According to HSE06 on r2SCAN geometries, an O atom (bonded to 1 In, 1 Ga and 1 Zn; 3.54 Å from the defect) at interstitial H (charge +1; as a hydroxyl; nearest metals Zn at 2.5 Å, In at 2.7 Å, Ga at 3.2 Å, Ga at 3.4 Å and Zn at 3.5 Å) in a-InGaZnO4 (low density, 5.24 g/cc) (remark: such values missed their lab check; a learned potential made the glass) has a quadrupole coupling C_Q of ¹⁷O of 4.23 MHz.